* TaC(100)-supported Mg_3 cluster (bare support), most favorable adsorption geometry found, cluster unreacted with the surface: r²SCAN+rVV10 (remark: this method missed its lab check) energy gain per atom on clustering of isolated adatoms (positive if clustering is favourable) 0.51 eV, energy required to detach a single atom from the cluster onto the bare surface as an isolated adatom 0.80 eV, excess energy per atom relative to the bulk metal 0.03 eV, binding energy per atom relative to free atoms (positive = bound) 1.79 eV
* a 5-atom Sb cluster on Ag(111), lowest form found, unreacted with the surface: RPBE (remark: the same calculation in r2SCAN+rVV10 missed its lab check) energy gain per atom on clustering of isolated adatoms (positive if clustering is favourable) 0.41 eV, energy required to detach a single atom from the cluster onto the bare surface as an isolated adatom 0.36 eV, binding energy per atom relative to free atoms (positive = bound) 2.45 eV, fragmentation energy into adsorbed clusters of 3 and 2 atoms 0.29 eV
* Ta_2 on H-terminated Si(100)-(2×1), one H per dimer atom, minimum-energy geometry found, adsorbate–surface reaction allowed: rev-vdW-DF2 (remark: the same calculation in r2SCAN+rVV10 missed its lab check; an atom lies within the surface; includes the cost of raising sunken adatoms to the surface; it reacts with the surface, and a lower structure may well be missing) energy gain per atom on clustering of isolated adatoms (positive if clustering is favourable) 0.78 eV
* TiC(100)-supported Mn_3 cluster (bare support), most favorable adsorption geometry found, cluster unreacted with the surface: DFT-PBEsol (remark: the same calculation in r2SCAN+rVV10 missed its lab check) energy gain per atom on clustering of isolated adatoms (positive if clustering is favourable) 0.72 eV, energy required to detach a single atom from the cluster onto the bare surface as an isolated adatom 1.24 eV, binding energy per atom relative to free atoms (positive = bound) 3.19 eV
* Co_3 cluster on α-cristobalite SiO2(101) with 4.9 single silanols per nm², most favorable adsorption geometry found, cluster unreacted with the surface: r²SCAN+rVV10 (remark: this method missed its lab check; may include a change of the surface itself; rests on an intact structure that is metastable against reacting with the surface) energy gain per atom on clustering of isolated adatoms (positive if clustering is favourable) 1.05 eV, energy required to detach a single atom from the cluster onto the bare surface as an isolated adatom 1.41 eV, binding energy per atom relative to free atoms (positive = bound) 1.89 eV
* Re_6 on clean rutile TiO2(110), most favorable adsorption geometry found, cluster unreacted with the surface: DFT-PBEsol (remark: the same calculation in r2SCAN+rVV10 missed its lab check; rests on an intact structure that is metastable against reacting with the surface; a cluster reacted with the surface in this method; depends on the slab's thickness) energy gain per atom on clustering of isolated adatoms (positive if clustering is favourable) 2.59 eV, energy required to detach a single atom from the cluster onto the bare surface as an isolated adatom 3.29 eV, fragmentation energy into adsorbed clusters of 4 and 2 atoms 3.65 eV
* a 2-atom Pd cluster on Rh(111), lowest form found, unreacted with the surface: RPBE (remark: the same calculation in r2SCAN+rVV10 missed its lab check) energy gain per atom on clustering of isolated adatoms (positive if clustering is favourable) 0.10 eV, energy required to detach a single atom from the cluster onto the bare surface as an isolated adatom 0.20 eV, binding energy per atom relative to free atoms (positive = bound) 2.79 eV
* Sb_3 on α-Al2O3(0001) with 15.3 μ-OH per nm² (hydroxylated surface), most favorable adsorption geometry found, cluster unreacted with the surface: rev-vdW-DF2 (remark: the same calculation in r2SCAN+rVV10 missed its lab check; the flat form isn't level) energy gain per atom on clustering of isolated adatoms (positive if clustering is favourable) 1.59 eV, energy required to detach a single atom from the cluster onto the bare surface as an isolated adatom 2.12 eV, binding energy per atom relative to free atoms (positive = bound) 2.20 eV
* a 3-atom Mg cluster on bare RuO2(110), lowest form found, unreacted with the surface: RPBE (remark: the same calculation in r2SCAN+rVV10 missed its lab check; rests on an intact structure that is metastable against reacting with the surface; the slab's magnetism may be an artefact) energy gain per atom on clustering of isolated adatoms (positive if clustering is favourable) -0.06 eV, energy required to detach a single atom from the cluster onto the bare surface as an isolated adatom -0.27 eV, excess energy per atom relative to the bulk metal -1.13 eV, binding energy per atom relative to free atoms (positive = bound) 2.46 eV
* a 3-atom Mn cluster on 4H-SiC(0001), with one H on each top Si atom, lowest form found, including any reaction with the surface: DFT-PBEsol (remark: the same calculation in r2SCAN+rVV10 missed its lab check; it reacts with the surface, and a lower structure may well be missing) energy gain per atom on clustering of isolated adatoms (positive if clustering is favourable) 0.95 eV, binding energy per atom relative to free atoms (positive = bound) 2.52 eV
* 2-atom Sn cluster on a free-standing MoS2 monolayer with 1/16 of the top-layer S atoms removed, most favorable adsorption geometry found, cluster unreacted with the surface: HSE06+D3(BJ)//r²SCAN+rVV10 (remark: the same calculation in r2SCAN+rVV10 missed its lab check; each separated part has a vacancy of its own; the flat form isn't level) energy gain per atom on clustering of isolated adatoms (positive if clustering is favourable) -0.41 eV, energy required to detach a single atom from the cluster onto the bare surface as an isolated adatom -0.81 eV
* a 3-atom In cluster on Ir(111), lowest form found, unreacted with the surface: r²SCAN+rVV10 (remark: this method missed its lab check) energy gain per atom on clustering of isolated adatoms (positive if clustering is favourable) 0.07 eV, energy required to detach a single atom from the cluster onto the bare surface as an isolated adatom 0.15 eV, binding energy per atom relative to free atoms (positive = bound) 3.73 eV
* 3-atom Pt cluster on β-Si3N4(10-10) with 4.5 NH2 and 4.5 NH per nm², most favorable adsorption geometry found, cluster unreacted with the surface: r²SCAN+rVV10 (remark: this method missed its lab check; an atom lies within the surface; may include a change of the surface itself) energy gain per atom on clustering of isolated adatoms (positive if clustering is favourable) 1.23 eV, energy required to detach a single atom from the cluster onto the bare surface as an isolated adatom 2.37 eV
* cluster of 2 Sb atoms on a MoTe2 monolayer, most favorable adsorption geometry found, cluster unreacted with the surface: HSE06+D3(BJ)//r²SCAN+rVV10 (remark: the same calculation in r2SCAN+rVV10 missed its lab check) energy gain per atom on clustering of isolated adatoms (positive if clustering is favourable) 1.12 eV, energy required to detach a single atom from the cluster onto the bare surface as an isolated adatom 2.23 eV, binding energy per atom relative to free atoms (positive = bound) 1.80 eV
* a 3-atom Ir cluster on W(110), with half a layer of O in threefold hollows (2×1), lowest form found, including any reaction with the surface: r²SCAN+rVV10 (remark: this method missed its lab check; may include a change of the surface itself; it reacts with the surface, and a lower structure may well be missing) energy gain per atom on clustering of isolated adatoms (positive if clustering is favourable) 0.07 eV
* Sn_3 on O-terminated TiN(111), O filling every site of the next N layer, most favorable adsorption geometry found, cluster unreacted with the surface: r²SCAN+rVV10 (remark: this method missed its lab check; an idealized termination) energy gain per atom on clustering of isolated adatoms (positive if clustering is favourable) -0.28 eV, energy required to detach a single atom from the cluster onto the bare surface as an isolated adatom -0.07 eV, binding energy per atom relative to free atoms (positive = bound) 2.71 eV